| crystal | symmetry | method | remark | magnetic moment per atom [μB/atom] |
|---|---|---|---|---|
| Tl2Pb2Zr2TaNbO12 | Pm, No. 6 | r2SCAN | - | 0.00 |
| LaSc3C3 | R3c, No. 161 | HSEsol | - | 0.00 |
| NdYIn2O6 | P31m, No. 157 | r2SCAN+rVV10 | 4f moments left out | 0.00 |
| Lu2Si2O7 | P-31m, No. 162 | r2SCAN0 | - | 0.00 |
| Ba2TaO4 | Pnma, No. 62 | r2SCAN | the magnetic order is undecided | 0.14 |
| Zr2WO6 | P42/nmc | r2SCAN+U | the magnetic order is undecided | 0.22 |
| Mg4VS5 | I4/m, No. 87 | r2SCAN+rVV10 | - | 0.00 |
| Ti2TcRu | Fm-3m | r2SCAN | - | 0.00 |
| Sm11Rh4Hg9 | Cmmm | r2SCAN | 4f moments left out | 0.00 |
| KBa3Mn6Ga2As8 | P-3m1, No. 164 | r2SCAN | - | 0.00 |
| Ti4O6NF | Cm | r2SCAN+U | - | 0.00 |
| Sc2Ti2O7 | Fd-3m, No. 227 | r2SCAN | - | 0.00 |